Simulation summary

| Crystal | Symmetry | System | Theory | Remark | Result |
|---|---|---|---|---|---|
| TaTiWMo | Pmmn | +1.5% uniaxial strain along [100] | MACE-MPA-0 (machine-learned potential) | - | total energy per atom referenced to zero strain 3.026 meV per atom; longitudinal stress in uniaxial tension (+) or compression (−) 3.945 GPa |
| GaAlSb2 | R3m | -1% biaxial strain in the (0001) plane | LDA | - | total energy per atom referenced to zero strain 2.249 meV per atom; half-trace of the in-plane stress tensor (compression negative) -1.306 GPa |
| h-BN | P63/mmc | +2% uniaxial strain along [11-20], other dimensions held | GFN1-xTB (tight binding) | - | total energy per atom referenced to zero strain 9.293 meV per atom; longitudinal stress in uniaxial tension (+) or compression (−) 15.90 GPa |
| orthorhombic CoFe5B6 | Amm2, #38 | biaxially strained by +2.4% in the (100) plane | PBE | doubtful | total energy per atom referenced to zero strain 9.250 meV per atom |